First-principles data

Within DFT-LDA, Pt substituting for Li (10-fold site) in Li4OBr2 (I4/mmm) (1 in 36) is found to have a net spin magnetisation per cell of 0.999 μ_B and a maximum local spin moment of 0.566 μ_B.
The point defect As_Se (site 3 of 3) in ordered GeS0.5Se1.5 (Cm, No. 8) (doped with 8.33% arsenic) was studied in rVV10, where its net spin magnetisation per cell equals 1 μ_B and its maximum local spin moment equals 0.359 μ_B.
Pb substituting for Na in RbNa2AuO2 (Pnnm) (1 in 16) was studied in AM05, where its net spin magnetisation per cell equals 0.999 μ_B and its maximum local spin moment equals 0.192 μ_B.
The point defect Sc_Mg in MgMo3S4 (P-1, No. 2) (substitution level 1/4) was studied in DFT (PBEsol) (remark: doubtful: the moment doesn't fit the electron count, so bands are partly filled on this k-mesh), where its net spin magnetisation per cell equals 0.669 μ_B and its maximum local spin moment equals 0.151 μ_B.
N substituting for O in La4MnOS6 (P63mc) (1 in 4) was studied in r2SCAN meta-GGA (remark: not the ground state), where its net spin magnetisation per cell equals 19 μ_B and its maximum local spin moment equals 4.363 μ_B.
Vanadium at the hafnium position in tetragonal HfO2 (doped with 12.5% vanadium) was studied in vdW-DF-cx, where its net spin magnetisation per cell equals 1 μ_B and its maximum local spin moment equals 0.935 μ_B.
Within PBEsol+D3(BJ), the point defect Cu_Cd (site 1 of 3) in ordered Mg0.4Cd0.6S0.2Te0.8 (Cm, No. 8) (substitution level 1/9) (remark: doubtful) is found to have a net spin magnetisation per cell of 0.492 μ_B and a maximum local spin moment of 0.109 μ_B.
The point defect N_O in LuGaB2O6 (R-3, No. 148) (doped with 16.7% nitrogen) was studied in MVS, where its net spin magnetisation per cell equals 1 μ_B and its maximum local spin moment equals 0.590 μ_B.
Within DD-r²SCANH, Pd substituting for Ta in Ta2O5 (Cmmm) (25% Pd) is found to have a net spin magnetisation per cell of 1 μ_B and a maximum local spin moment of 0.333 μ_B.
The point defect Sc_Tl^0 (site 2 of 2) in RbScTl2I6 (R3, No. 146) (supercell size: 30 atoms) was studied in DFT (PBEsol), where its net spin magnetisation per cell equals 2 μ_B and its maximum local spin moment equals 0.609 μ_B.
The point defect Mn_Cu in 2H-CuAlO2 (substitution level 1/8) was studied in DFT (PBEsol), where its net spin magnetisation per cell equals 4 μ_B and its maximum local spin moment equals 3.324 μ_B.
Within WC, a neutral Cd vacancy (site 3 of 3) in Cd5S3Se2 (C2) (30-atom cell) (remark: doubtful: the moment doesn't fit the electron count, so bands are partly filled on this k-mesh) is found to have a net spin magnetisation per cell of 1.276 μ_B and a maximum local spin moment of 0.293 μ_B.
Sb substituting for Sn (site 2 of 2) in Sn2PtS3Se3 (P3m1) (1 in 8) was studied in rVV10 (remark: doubtful: the moment doesn't fit the electron count, so bands are partly filled on this k-mesh), where its net spin magnetisation per cell equals 0.510 μ_B and its maximum local spin moment equals 0.042 μ_B.
Within r2SCAN meta-GGA, a neutral S-on-Au antisite in K2AuAsS4 (P21/m) (32-atom cell) is found to have a net spin magnetisation per cell of 1 μ_B and a maximum local spin moment of 0.282 μ_B.
Within r2SCAN meta-GGA, a neutral P interstitial in Al6BP7 (R3m) (42-atom cell) (remark: doubtful) is found to have a net spin magnetisation per cell of 0.125 μ_B and a maximum local spin moment of 0.038 μ_B.
Within PBEsol+U+D4, the point defect Ag_Cd in alpha-UCdO4 (substitution level 1/4) is found to have a net spin magnetisation per cell of 1 μ_B and a maximum local spin moment of 0.382 μ_B.
Within DFT-LDA, the point defect Br_O in Sn2CN2O (Pccn, No. 56) (substitution level 1/8) is found to have a net spin magnetisation per cell of 0.992 μ_B and a maximum local spin moment of 0.325 μ_B.
Within WC, the point defect V_La^0 in CsLaCdTe3 (Cmcm, No. 63) (supercell size: 36 atoms) is found to have a net spin magnetisation per cell of 1 μ_B and a maximum local spin moment of 0.219 μ_B.
Within r²SCAN+rVV10, the point defect Si_P in ZrP2O7 (Pnnm, No. 58) (substitution level 1/8) is found to have a net spin magnetisation per cell of 1 μ_B and a maximum local spin moment of 0.284 μ_B.
The point defect Pd_Nb in Sr2AlNbO6 (Fm-3m, No. 225) (substitution level 1/4) was studied in r2SCAN meta-GGA (remark: doubtful), where its net spin magnetisation per cell equals 0.995 μ_B.
The point defect Ag_Lu in thortveitite-type Lu2Si2O7 (substitution level 1/6) was studied in DFT (PBEsol), where its net spin magnetisation per cell equals 2 μ_B and its maximum local spin moment equals 0.746 μ_B.
The point defect V_Be^0 in SrBe2PAs (I4mm, No. 107) (supercell size: 25 atoms) was studied in DFT (PBEsol) (remark: doubtful), where its net spin magnetisation per cell equals 0.049 μ_B.
Within r2SCAN meta-GGA, Mg substituting for Sb in Li3SbS3 (R-3) (1 in 4) is found to have a net spin magnetisation per cell of 1.002 μ_B and a maximum local spin moment of 0.154 μ_B.
The point defect Bi_Te in Cs2PdSeTe (Cm, No. 8) (substitution level 1/7) was studied in DFT (PBEsol), where its net spin magnetisation per cell equals 1 μ_B and its maximum local spin moment equals 0.213 μ_B.